## hydroxylated monoclinic HfO₂(-111) slab carrying 2.3 terminal OH groups, 2.3 bridging OH groups and 2.3 H₂O molecules per square nanometer of surface, F atom (bonded to Mo; accepting an H bond from O) of intact adsorbed MoF6, surface coverage 0.76 nm⁻²
HSE06 ΔSCF on r²SCAN+rVV10 geometries results
remark: its lab check passed, but had no case like this; a bond of the surface opens; less sure, as electrons probably drifted into a level that the hole pulls down
BE(F 1s) relative to E_vac of the surface prior to adsorption (single-line experimental calibration): 690.25 eV